DFT results

According to r2SCAN molecular dynamics, the B recoil in BN (hexagonal BN structure, atom with 3 N neighbours, 192 atoms at 0 K, lattice from r2SCAN+rVV10, recoil direction [-1 0.31 0.69 0.57] (47° from a bond), passing 0.8 Å from the N atom 4.0 Å along the path, one run with a 42.8 eV recoil) has a PKA displacement at t = 257.78 fs of 2.73 Å.
According to r2SCAN molecular dynamics, the Si recoil in SiO$_{2}$ (α-quartz type, 4-fold O coordination, 180 atoms per supercell, 0 K, a single 35.7 eV knock-on event about 3° off [10$\bar{1}$0], at 50° to the vector to a bonded atom, aimed 1.0 Å wide of the O atom 4.0 Å downrange) has a PKA displacement at t = 3.59 fs of 0.55 Å, a PKA displacement at t = 5.07 fs of 0.75 Å, a PKA displacement at t = 7.4 fs of 1.06 Å, a PKA displacement at t = 10.78 fs of 1.49 Å, a PKA displacement at t = 16.22 fs of 2.11 Å and a PKA displacement at t = 24.63 fs of 2.92 Å.
At the r2SCAN molecular dynamics level, the As recoil in indium gallium arsenide (InGaAs$_{2}$) (CuAu-ordered zinc blende, struck atom bonded to 2 Ga and 2 In, 144-atom supercell at 0 K, kick about 3° off [1$\bar{1}$$\bar{1}$] and 66° off the nearest bond, aimed 2.3 Å wide of the As atom 3.7 Å ahead, single trajectory following a 10.9 eV recoil) shows a PKA displacement at t = 675.67 fs of 5.62 Å.
According to r2SCAN molecular dynamics, the Si recoil in Si$_{2}$N$_{2}$O (sinoite-type, a > b > c, 3 N + 1 O coordinated site, 200 atoms, T = 0 K, recoil ~3° off a bond line and tilted toward that bonded atom, 3° off the closest bond, 97° to the c axis, passing 0.1 Å from the O atom 1.6 Å ahead, one run with a 32.6 eV recoil) has a PKA displacement at t = 3.76 fs of 0.53 Å, a PKA displacement at t = 5.34 fs of 0.67 Å, a PKA displacement at t = 7.78 fs of 0.78 Å, a PKA displacement at t = 10.8 fs of 0.83 Å, a PKA displacement at t = 16.1 fs of 0.85 Å and a PKA displacement at t = 24.28 fs of 0.76 Å.
According to r2SCAN molecular dynamics, the P recoil in indium phosphide (InP) [F$\bar{4}$3m] (single 15.7 eV recoil along [0.17 -1 0.01] in a 144-atom cell at 0 K, 4-fold In coordination, launched 48° from the vector to a bonded neighbour, initial line of flight passing 1.7 Å from the In atom 4.6 Å ahead) has a PKA displacement at t = 435.08 fs of 5.09 Å, a PKA displacement at t = 653.93 fs of 5.19 Å and a PKA displacement at t = 977.42 fs of 3.60 Å.
At the r2SCAN molecular dynamics level, the Mo recoil in molybdenum sulfide (MoS$_{2}$) (2H polytype (6 S neighbours), 150-atom box at 0 K on the r2SCAN+rVV10 lattice, knock-on velocity parallel to [0.69 0.31 -1 -0.51], 31° from head-on at a bonded neighbour, clearing the S atom 2.1 Å ahead by 1.2 Å, single 22.6 eV knock-on run) shows a PKA displacement at t = 67.83 fs of 2.70 Å, a PKA displacement at t = 101.31 fs of 3.55 Å, a PKA displacement at t = 152.15 fs of 4.15 Å, a PKA displacement at t = 228.12 fs of 3.60 Å, a PKA displacement at t = 339.46 fs of 2.66 Å and a PKA displacement at t = 509.32 fs of 2.57 Å.
At the r2SCAN molecular dynamics level, the As recoil in aluminum arsenide (AlAs) [F$\bar{4}$3m] (single 14.3 eV recoil along [1 0.08 0.09] in a 144-atom cell at 0 K, 4-fold Al coordination, launched 55° from the vector to a bonded neighbour, initial line of flight passing 1.5 Å from the Al atom 4.5 Å ahead) shows a PKA displacement at t = 6.74 fs of 0.41 Å, a PKA displacement at t = 8.65 fs of 0.52 Å, a PKA displacement at t = 12.59 fs of 0.74 Å, a PKA displacement at t = 18.9 fs of 1.07 Å, a PKA displacement at t = 28.21 fs of 1.51 Å and a PKA displacement at t = 41.62 fs of 2.07 Å.